Simulation summary

According to r²SCAN, scheelite-type LiBiF$_{4}$ has a formation energy of -2.80 eV per atom. According to r²SCAN, Ca$_{3}$Rh$_{5}$In (P$\bar{3}$m1, trigonal) has a formation energy of -0.51 eV per atom. According to r²SCAN, Na$_{2}$Ba$_{2}$O (P6$_{3}$/mmc, hexagonal) has a formation energy of -1.06 eV per atom. According to r²SCAN, InGaSe$_{5}$ (Cc, monoclinic) has a formation energy of -0.47 eV per atom. According to rev-vdW-DF2, CaWON2 (P32) has a formation energy of -1.57 eV per atom. At the r²SCAN level, Rb$_{2}$Se$_{2}$O$_{7}$ (C2/c, monoclinic) shows a formation energy of -1.21 eV per atom. At the r²SCAN level, Ni$_{2}$Pd$_{3}$ (C2/m, monoclinic) shows a formation energy of 0.02 eV per atom. At the r2SCAN+rVV10 level, Ag$_{3}$Cd$_{3}$Ga$_{11}$Te$_{20}$ (R3, rhombohedral) shows a formation energy of -0.36 eV per atom. According to GGA-PBEsol, CoIrSi$_{4}$ (I4$_{1}$/amd, tetragonal) has a formation energy of -0.56 eV per atom. According to r²SCAN, Cs2TiSnW2O8(AsO4)2 (P1) has a formation energy of -2.11 eV per atom. At the r²SCAN level, YIn4O6 (I4/mmm) shows a formation energy of -1.95 eV per atom. At the HSE06+D3 level, MgGa2Te4 (R-3m) shows a formation energy of -0.54 eV per atom. According to GGA-PBEsol, LaScPd2SnTe (P-4m2) has a formation energy of -0.99 eV per atom. In experiments on TeO2 (P41212), the formation enthalpy is -321 kJ/mol, or -1.109 eV/atom (298 K). At the HSE level, TeO$_{2}$ (Ima2, orthorhombic) shows a formation energy of -0.91 eV per atom. According to r²SCAN, C15 ThOs$_{2}$ has a formation energy of -0.25 eV per atom. At the HSE level, K$_{10}$Mg$_{4}$Ge$_{4}$S$_{17}$ (P$\bar{4}$b2, tetragonal) shows a formation energy of -1.18 eV per atom.